Relaxed structures from a DFT study of COOH adsorbed on Mo(321) precovered with 10.8 F per nm²

They can include metastable forms and reference structures, such as a clean host or a free molecule. Learned potentials proposed many of the starting structures, and made any amorphous part.

A slab (CF12HMo66O2), relaxed in rev-vdW-DF2 with the first 30 atoms held:
82
Lattice="9.9571 0 0 -1.9914 11.1768 0 0 0 22.5" pbc="T T F"
Mo 0 0 6
Mo 7.966 1.863 6
Mo 5.974 3.726 6
Mo 3.983 5.588 6
Mo 1.991 7.451 6
Mo 0 9.314 6
Mo 2.987 0.532 6.841
Mo 0.996 2.395 6.841
Mo 8.961 4.258 6.841
Mo 6.97 6.121 6.841
Mo 4.978 7.983 6.841
Mo 2.987 9.846 6.841
Mo 5.974 1.065 7.683
Mo 3.983 2.927 7.683
Mo 1.991 4.79 7.683
Mo 0 6.653 7.683
Mo 7.966 8.516 7.683
Mo 5.974 10.379 7.683
Mo 8.961 1.597 8.525
Mo 6.97 3.46 8.525
Mo 4.978 5.322 8.525
Mo 2.987 7.185 8.525
Mo 0.996 9.048 8.525
Mo -0.996 10.911 8.525
Mo 3.983 0.266 9.366
Mo 1.991 2.129 9.366
Mo 0 3.992 9.366
Mo 7.966 5.854 9.366
Mo 5.974 7.717 9.366
Mo 3.983 9.58 9.366
Mo 6.979 0.812 10.212
Mo 4.986 2.668 10.22
Mo 3.006 4.542 10.21
Mo 1.016 6.413 10.204
Mo -0.973 8.26 10.206
Mo 6.981 10.126 10.212
Mo 0.046 1.323 11.091
Mo 8.004 3.173 11.078
Mo 6.003 5.046 11.098
Mo 4.022 6.905 11.084
Mo 2.026 8.787 11.075
Mo 0.048 10.623 11.107
Mo 1.014 3.748 11.834
Mo -0.991 5.599 11.844
Mo 5.028 9.321 11.838
Mo 3.009 1.877 11.863
Mo 6.973 7.458 11.877
Mo 2.999 11.168 11.892
Mo 7.918 0.427 12.73
Mo 1.942 6.066 12.704
Mo 7.939 9.761 12.724
Mo 5.937 2.307 12.772
Mo 3.969 4.187 12.759
Mo 0.007 7.911 12.79
Mo 0.99 1.22 13.528
Mo 8.996 3.035 13.52
Mo 7.059 4.89 13.457
Mo 4.889 6.639 13.621
Mo 3.06 8.542 13.558
Mo 0.975 10.452 13.589
Mo 1.977 3.434 14.345
Mo 0.027 5.272 14.348
Mo 8.033 7.186 14.295
Mo 5.97 9.058 14.293
Mo 3.935 1.51 14.389
Mo 3.966 10.917 14.378
F 9.009 1.258 14.635
F 7.045 3.113 14.63
F -1.059 10.646 14.613
F 4.034 5.008 14.737
O 0.395 8.768 14.84
C 1.591 8.249 15.035
F 6.347 5.86 15.195
F 4.175 7.634 15.344
F 7.256 8.413 15.775
F 5.26 10.264 15.836
F 5.182 0.864 15.918
F 3.096 2.598 15.908
F 1.184 4.539 15.903
F -0.859 6.299 15.878
O 1.723 7.701 16.23
H 2.657 7.389 16.316

A slab (CF12HMo66O2), relaxed in rev-vdW-DF2 with the first 30 atoms held:
82
Lattice="9.9571 0 0 -1.9914 11.1768 0 0 0 22.5" pbc="T T F"
Mo 0 0 6
Mo 7.966 1.863 6
Mo 5.974 3.726 6
Mo 3.983 5.588 6
Mo 1.991 7.451 6
Mo 0 9.314 6
Mo 2.987 0.532 6.841
Mo 0.996 2.395 6.841
Mo 8.961 4.258 6.841
Mo 6.97 6.121 6.841
Mo 4.978 7.983 6.841
Mo 2.987 9.846 6.841
Mo 5.974 1.065 7.683
Mo 3.983 2.927 7.683
Mo 1.991 4.79 7.683
Mo 0 6.653 7.683
Mo 7.966 8.516 7.683
Mo 5.974 10.379 7.683
Mo 8.961 1.597 8.525
Mo 6.97 3.46 8.525
Mo 4.978 5.322 8.525
Mo 2.987 7.185 8.525
Mo 0.996 9.048 8.525
Mo -0.996 10.911 8.525
Mo 3.983 0.266 9.366
Mo 1.991 2.129 9.366
Mo 0 3.992 9.366
Mo 7.966 5.854 9.366
Mo 5.974 7.717 9.366
Mo 3.983 9.58 9.366
Mo 6.983 0.817 10.192
Mo 4.991 2.661 10.215
Mo 3.003 4.532 10.216
Mo 1.009 6.402 10.222
Mo -0.978 8.275 10.211
Mo 6.981 10.13 10.205
Mo 0.038 1.314 11.086
Mo 8.01 3.184 11.091
Mo 6.018 5.035 11.094
Mo 4.027 6.902 11.078
Mo 2.025 8.767 11.07
Mo 0.03 10.642 11.091
Mo -0.975 5.632 11.837
Mo 5.029 9.33 11.817
Mo 2.984 1.887 11.877
Mo 1.014 3.703 11.893
Mo 6.997 7.458 11.853
Mo 3 11.147 11.874
Mo 7.9 0.432 12.717
Mo 5.923 2.277 12.72
Mo 1.966 6.035 12.727
Mo 3.931 4.197 12.754
Mo 0.017 7.927 12.8
Mo 7.964 9.781 12.764
Mo 8.955 3.07 13.513
Mo 7.016 4.901 13.539
Mo 5.005 6.743 13.493
Mo 1.044 10.491 13.471
Mo 3.052 8.513 13.56
Mo 1.03 1.068 13.707
Mo 5.995 9.03 14.292
Mo 4.033 1.585 14.351
Mo 1.925 3.4 14.385
Mo 0.01 5.266 14.374
Mo 7.984 7.116 14.353
Mo 4.002 10.895 14.361
F 8.851 1.262 14.543
F 7.011 3.119 14.642
F 5.081 4.949 14.61
F -1.586 10.51 14.732
O 0.343 8.898 14.804
C 1.546 8.414 15.044
F 4.038 7.438 15.267
F 1.178 1.805 15.631
F 3.483 2.962 15.754
F 5.255 0.893 15.88
F 1.222 4.633 15.908
F -0.865 6.317 15.917
F 7.102 8.193 15.855
F 5.194 10.148 15.857
O 1.667 7.921 16.263
H 2.587 7.574 16.355

A slab (CF12HMo66O2), relaxed in rev-vdW-DF2 with the first 30 atoms held:
82
Lattice="9.9571 0 0 -1.9914 11.1768 0 0 0 22.5" pbc="T T F"
Mo 0 0 6
Mo 7.966 1.863 6
Mo 5.974 3.726 6
Mo 3.983 5.588 6
Mo 1.991 7.451 6
Mo 0 9.314 6
Mo 2.987 0.532 6.841
Mo 0.996 2.395 6.841
Mo 8.961 4.258 6.841
Mo 6.97 6.121 6.841
Mo 4.978 7.983 6.841
Mo 2.987 9.846 6.841
Mo 5.974 1.065 7.683
Mo 3.983 2.927 7.683
Mo 1.991 4.79 7.683
Mo 0 6.653 7.683
Mo 7.966 8.516 7.683
Mo 5.974 10.379 7.683
Mo 8.961 1.597 8.525
Mo 6.97 3.46 8.525
Mo 4.978 5.322 8.525
Mo 2.987 7.185 8.525
Mo 0.996 9.048 8.525
Mo -0.996 10.911 8.525
Mo 3.983 0.266 9.366
Mo 1.991 2.129 9.366
Mo 0 3.992 9.366
Mo 7.966 5.854 9.366
Mo 5.974 7.717 9.366
Mo 3.983 9.58 9.366
Mo 6.981 0.817 10.212
Mo 4.988 2.667 10.224
Mo 3.006 4.543 10.208
Mo 1.015 6.403 10.204
Mo -0.976 8.257 10.19
Mo 6.976 10.128 10.213
Mo 0.032 1.341 11.066
Mo 8.011 3.179 11.084
Mo 6.008 5.055 11.105
Mo 4.018 6.914 11.082
Mo 2.017 8.797 11.074
Mo 0.039 10.64 11.091
Mo -0.989 5.597 11.848
Mo 5.007 9.322 11.848
Mo 3.013 1.878 11.865
Mo 1.02 3.722 11.86
Mo 6.971 7.454 11.876
Mo 2.992 11.159 11.907
Mo 7.928 0.448 12.739
Mo 1.943 6.076 12.702
Mo 7.931 9.798 12.665
Mo 5.94 2.336 12.79
Mo 3.977 4.209 12.753
Mo -0.003 7.948 12.762
Mo 9.034 3.019 13.546
Mo 7.075 4.904 13.461
Mo 0.99 1.144 13.558
Mo 4.871 6.663 13.625
Mo 3.027 8.554 13.567
Mo 0.921 10.462 13.567
Mo 3.99 1.556 14.341
Mo 1.999 3.501 14.34
Mo 0.042 5.288 14.348
Mo 8.046 7.218 14.294
Mo 6.048 9.109 14.291
Mo 4.019 10.937 14.366
F 7.087 3.133 14.642
F 9.092 1.275 14.717
F 4.052 5.017 14.733
O 0.267 8.803 14.794
C 1.51 8.413 15.049
F 1.879 0.197 15.232
F 6.351 5.903 15.18
F 4.079 7.642 15.321
F 7.274 8.422 15.797
F 5.191 0.854 15.897
F 3.153 2.669 15.852
F 1.247 4.623 15.899
F -0.824 6.336 15.87
F 5.271 10.239 15.851
O 1.661 7.978 16.287
H 2.603 7.7 16.397

A slab (CF12HMo66O2), relaxed in rev-vdW-DF2 with the first 30 atoms held:
82
Lattice="9.9571 0 0 -1.9914 11.1768 0 0 0 22.5" pbc="T T F"
Mo 0 0 6
Mo 7.966 1.863 6
Mo 5.974 3.726 6
Mo 3.983 5.588 6
Mo 1.991 7.451 6
Mo 0 9.314 6
Mo 2.987 0.532 6.841
Mo 0.996 2.395 6.841
Mo 8.961 4.258 6.841
Mo 6.97 6.121 6.841
Mo 4.978 7.983 6.841
Mo 2.987 9.846 6.841
Mo 5.974 1.065 7.683
Mo 3.983 2.927 7.683
Mo 1.991 4.79 7.683
Mo 0 6.653 7.683
Mo 7.966 8.516 7.683
Mo 5.974 10.379 7.683
Mo 8.961 1.597 8.525
Mo 6.97 3.46 8.525
Mo 4.978 5.322 8.525
Mo 2.987 7.185 8.525
Mo 0.996 9.048 8.525
Mo -0.996 10.911 8.525
Mo 3.983 0.266 9.366
Mo 1.991 2.129 9.366
Mo 0 3.992 9.366
Mo 7.966 5.854 9.366
Mo 5.974 7.717 9.366
Mo 3.983 9.58 9.366
Mo 6.977 0.82 10.166
Mo 5.007 2.671 10.205
Mo 3.005 4.529 10.201
Mo 1.016 6.401 10.214
Mo -0.974 8.252 10.21
Mo 6.991 10.13 10.204
Mo 0.032 1.322 11.089
Mo 8.01 3.15 11.102
Mo 6.029 5.034 11.095
Mo 4.027 6.903 11.102
Mo 2.036 8.758 11.072
Mo 0.062 10.616 11.089
Mo 2.995 1.869 11.848
Mo 7.001 7.474 11.835
Mo 5.028 0.004 11.885
Mo 0.994 3.753 11.861
Mo -0.973 5.564 11.897
Mo 4.988 9.317 11.853
Mo 5.944 2.286 12.731
Mo 3.95 4.141 12.715
Mo 1.989 6.02 12.732
Mo -0.01 7.858 12.736
Mo 7.965 9.731 12.735
Mo 8.006 0.429 12.77
Mo 1.057 1.205 13.45
Mo 6.981 4.91 13.513
Mo 5.019 6.721 13.525
Mo 1.028 10.47 13.513
Mo 3.059 8.599 13.622
Mo 9.05 2.964 13.796
Mo 2.051 3.458 14.338
Mo 6.05 8.996 14.31
Mo 3.992 1.544 14.38
Mo -0.026 5.29 14.37
Mo 7.951 7.137 14.378
Mo 3.905 10.868 14.385
F 6.93 3.08 14.578
F 3.087 6.757 14.619
F 0.994 8.653 14.581
F 5.051 4.959 14.666
F -0.883 10.62 14.655
C 8.181 0.377 14.831
O 8.904 1.368 15.467
F 3.321 9.273 15.623
F 9.092 3.836 15.706
O 5.669 10.664 15.664
F 1.508 4.822 15.758
F 5.184 0.901 15.932
F 3.209 2.716 15.889
F -0.705 6.586 15.856
F 7.136 8.254 15.92
H 8.63 1.56 16.397

A slab (F12Mo66), relaxed in rev-vdW-DF2 with the first 30 atoms held:
78
Lattice="9.9571 0 0 -1.9914 11.1768 0 0 0 22.5" pbc="T T F"
Mo 0 0 6
Mo 7.966 1.863 6
Mo 5.974 3.726 6
Mo 3.983 5.588 6
Mo 1.991 7.451 6
Mo 0 9.314 6
Mo 2.987 0.532 6.841
Mo 0.996 2.395 6.841
Mo 8.961 4.258 6.841
Mo 6.97 6.121 6.841
Mo 4.978 7.983 6.841
Mo 2.987 9.846 6.841
Mo 5.974 1.065 7.683
Mo 3.983 2.927 7.683
Mo 1.991 4.79 7.683
Mo 0 6.653 7.683
Mo 7.966 8.516 7.683
Mo 5.974 10.379 7.683
Mo 8.961 1.597 8.525
Mo 6.97 3.46 8.525
Mo 4.978 5.322 8.525
Mo 2.987 7.185 8.525
Mo 0.996 9.048 8.525
Mo -0.996 10.911 8.525
Mo 3.983 0.266 9.366
Mo 1.991 2.129 9.366
Mo 0 3.992 9.366
Mo 7.966 5.854 9.366
Mo 5.974 7.717 9.366
Mo 3.983 9.58 9.366
Mo 6.986 0.809 10.208
Mo 5.003 2.674 10.211
Mo 3.011 4.533 10.219
Mo 1.019 6.389 10.217
Mo -0.978 8.269 10.203
Mo 6.995 10.132 10.211
Mo 0.041 1.306 11.088
Mo 8.019 3.173 11.106
Mo 6.028 5.029 11.101
Mo 4.031 6.887 11.088
Mo 2.032 8.751 11.058
Mo 0.032 10.639 11.084
Mo 4.988 0.015 11.832
Mo -0.973 5.605 11.842
Mo 6.985 7.467 11.844
Mo 2.986 1.869 11.886
Mo 1.025 3.726 11.892
Mo 4.977 9.324 11.852
Mo 7.919 0.398 12.727
Mo 3.958 4.152 12.735
Mo -0.012 7.886 12.719
Mo 5.935 2.266 12.75
Mo 1.972 6.032 12.758
Mo 7.96 9.717 12.75
Mo 8.98 3.025 13.521
Mo 7.002 4.909 13.535
Mo 5.031 6.763 13.523
Mo 2.964 8.648 13.474
Mo 1.02 10.355 13.463
Mo 1.084 1.156 13.672
Mo 4.03 1.576 14.346
Mo 1.948 3.413 14.385
Mo -0.006 5.273 14.377
Mo 7.994 7.141 14.366
Mo 5.981 8.976 14.358
Mo 3.942 10.829 14.373
F 8.932 1.179 14.554
F 5.076 4.976 14.628
F 7.055 3.122 14.651
F 3.084 6.906 14.656
F -0.859 10.47 14.668
F 1.228 1.81 15.639
F 3.526 2.979 15.74
F 5.157 0.798 15.902
F 1.222 4.647 15.893
F -0.811 6.399 15.914
F 7.176 8.265 15.898
F 5.152 10.106 15.884
